| compound | case | method | remark | shift in the O K-edge absorption threshold with respect to the same atom without the defect [eV] | O K-edge XANES centroid shift (same atom, with defect minus without) [eV] |
|---|---|---|---|---|---|
| InGaZnO4 in the amorphous phase | O atom (neighbours Ga at 1.85 Å (which has 4 O), In at 2.19 Å (6 O), In at 2.23 Å (6 O), In at 2.63 Å (6 O); 3.93 Å from the defect) at an O vacancy (charge +2; the missing O was bonded to 2 Ga and 1 Zn; nearest metals Ga at 2.3 Å, Zn at 2.4 Å, Ga at 2.4 Å, Ga at 3.1 Å and In at 3.5 Å) | LAK with a full core hole on r2SCAN geometries | such values missed their lab check; a learned potential made the glass | 0.44 | -0.13 |